crystal & space group & functional & near-Fermi-level density of states (DOS, window half-width ≈ 0.4 eV) [states/eV per atom] & spin polarization near E_F [%] & largest local spin magnetic moment μ_spin [μ_B] \\
\hline
CrTi2ZrN4 & P4/mmm & DFT-LDA & 0.462 & 6.99 & 2.244 \\